First-principles data

GaInSeY2 (Cm, no. 8) was studied in MS1 (remark: doubtful: it includes the strain energy of another functional's geometry), where its excess enthalpy over a mechanical mixture of R-3m Y2Ga2Se and R-3m Y2In2Se equals 12.05 meV per atom.

Within MS1, Y4In3GaSe2 (Pm) (remark: doubtful: it includes the strain energy of another functional's geometry) is found to have an excess enthalpy over a mechanical mixture of R-3m Y2Ga2Se and R-3m Y2In2Se of 8.499 meV per atom.